Simulation summary

hexagonal nickel(II) selenide in P6₃/mmc, (11-20) biaxial strain, ε = -2%
functional: vdW-DF-cx
electronic density of states near the Fermi level (within about 0.2 eV): 0.681 states/eV per atom
energy relative to the unstrained structure: 6.243 meV atom⁻¹
⟨σ∥⟩ (tension positive): -3.217 GPa

TaWS₂Se₂ in P3m1, uniaxial strain ε = +0.75% along [11-20]
functional: PBE+D3(BJ)
electronic density of states near the Fermi level (within about 0.2 eV): 0.427 states/eV per atom
energy relative to the unstrained structure: 0.565 meV atom⁻¹
stress along the uniaxial loading direction (positive for tension): 1.354 GPa

PtTe₂ (platinum ditelluride) in P-3m1
functional: vdW-DF-cx
electronic density of states near the Fermi level (within about 0.2 eV): 0.434 states/eV per atom
average Fermi velocity: 5.898 10⁵ m/s
shear modulus (VRH average): 32.59 GPa
Young's modulus (Voigt–Reuss–Hill average): 83.93 GPa
second-order elastic constant C11: 153.6 GPa
second-order elastic constant C12: 60.44 GPa

Ag4Bi in Ccce
functional: TPSS
electronic density of states near the Fermi level (within about 0.2 eV): 0.323 states/eV per atom

MgSnSb2 in Ima2
functional: GGA-PBEsol
electronic density of states near the Fermi level (within about 0.2 eV): 0.454 states/eV per atom

Ga₄Sb₃As in P-43m
functional: LDA
electronic density of states near the Fermi level (within about 0.2 eV): 0.022 states/eV per atom

Ba₂TaIrO₆ in P4/mmm
functional: r²SCAN
electronic density of states near the Fermi level (within about 0.2 eV): 0.140 states/eV per atom

Hf₇V in P-6m2, (0001) biaxial strain, ε = +2%
functional: GGA-PBE
remark: doubtful: the average over energy may be far from the value at the Fermi level itself, and can even change the other way
electronic density of states near the Fermi level (within about 0.2 eV): 1.186 states/eV per atom

Fe₅Pt₃ in Cmmm
functional: GGA-PBE
electronic density of states near the Fermi level (within about 0.2 eV): 0.902 states/eV per atom
spin polarization ratio near the Fermi energy: -54.34 %
largest local spin magnetic moment μ_spin: 2.825 μ_B

SnGe₇Si₂ in R3m, (0001) biaxial strain, ε = +0.75%
functional: GFN1-xTB (tight binding)
electronic density of states near the Fermi level (within about 0.2 eV): 0.063 states/eV per atom
energy relative to the unstrained structure: 1.053 meV atom⁻¹
⟨σ∥⟩ (tension positive): 0.921 GPa

Mo2N in I41/amd, -1.5% biaxial strain in the (001) plane
functional: GGA-PBEsol
electronic density of states near the Fermi level (within about 0.2 eV): 0.667 states/eV per atom
energy relative to the unstrained structure: 9.947 meV atom⁻¹
⟨σ∥⟩ (tension positive): -9.416 GPa

TaCrC₂ in P-6m2, pressurized to 20 GPa
functional: GGA-PBE
electronic density of states near the Fermi level (within about 0.2 eV): 0.623 states/eV per atom
average Fermi velocity: 3.790 10⁵ m/s

Pt₂Se₃Te in P3m1, (0001) biaxial strain, ε = -0.8%
functional: LDA
electronic density of states near the Fermi level (within about 0.2 eV): 0.551 states/eV per atom

Sn2GeSi in R3m
functional: r²SCAN
electronic density of states near the Fermi level (within about 0.2 eV): 0.143 states/eV per atom

CaIn₂Si₂ in P4mm, uniaxially strained by +1.5% along [001], zero transverse strain
functional: GGA-PBEsol
electronic density of states near the Fermi level (within about 0.2 eV): 0.166 states/eV per atom
energy relative to the unstrained structure: 0.856 meV atom⁻¹
stress along the uniaxial loading direction (positive for tension): 0.914 GPa

Ni₄Hg₃Sn₃ in P2/m, (001) biaxial strain, ε = +1.5%
functional: r²SCAN
electronic density of states near the Fermi level (within about 0.2 eV): 0.472 states/eV per atom